Q: What does RPBE//rev-vdW-DF2 give for COOH adsorbed on Ru(10-15) precovered with 1.8 (EtCp) per nm² (1.69 nm² cell) (remark: the same calculation in rev-vdW-DF2 missed its lab check on clean surfaces; the clean surface's cell may differ in width)?
A: The change in adsorption energy relative to the clean surface (positive = weaker binding) is 0.07 eV.